First-principles data

1. baddeleyite-type HfO$_{2}$, $\mathrm{N_{O}}$-$\mathrm{V_{O}}$ associate, charge +1, on the O site with 3 Hf at 2.04 to 2.14 Å and the O site with 4 Hf at 2.14 to 2.25 Å, atom: Hf with 5 O at 2.05 to 2.25 Å and 1 N at 2.07 Å, 2.1 Å from the defect: r2SCAN ΔSCF (remark: such values missed their lab check, which had only other elements; the frozen core may make Hf's shifts 10 to 20% too large) Hf 4f binding energy shift with respect to the pristine bulk -0.19 eV, initial-state Hf 4f binding-energy shift with respect to the pristine crystal -0.09 eV, core-hole screening component of the hafnium 4f XPS chemical shift vs. the defect-free crystal -0.10 eV
2. amorphous HfO2 on amorphous SiO2, Hf atom (bonded to 6 O at 2.06 to 2.29 Å; 0.0 Å from the defect's centre; 2.0 Å into the amorphous HfO2 from the interface) at a regular Hf atom (as a self-trapping site) (charge -1; spin moment 1 μB; 2.0 Å into the amorphous HfO2 from the interface) in a stack: HSE06 ΔSCF (remark: atoms' shifts narrowly missed their lab check; one small model of the interface; the mean of any spin-split line; includes a wider rearrangement of the stack; the frozen core made Hf's shifts 21% too large in test molecules) Hf 4f BE shift (reference: mean peak position inside the amorphous HfO$_{2}$, defect absent) -1.08 eV
3. TiN(001)/HfO$_{2}$(010)/TiN(001) heterostructure with HfO$_{2}$ in the monoclinic phase, Hf atom (bonded to 4 O at 1.94 to 2.08 Å and 1 F at 2.06 Å; bonded to the added F; 3.4 Å into the monoclinic HfO2(010) from the electrode's outer plane) at interstitial F (2.0 Å into the monoclinic HfO2(010) from the electrode's outer plane) in a stack: r2SCAN ΔSCF (remark: atoms' shifts narrowly missed their lab check; one small model of the interface; the stack has a lower, rebuilt form; includes a wider rearrangement of the stack; atoms move off their sites; without the defect, a final state screened by an electron from the metal, up to 1 eV under the poorly screened one; a final state screened by an electron from the metal, up to 1 eV under the poorly screened one; the frozen core made Hf's shifts 21% too large in test molecules) ΔBE (Hf 4f, same atom, with defect minus without) 1.06 eV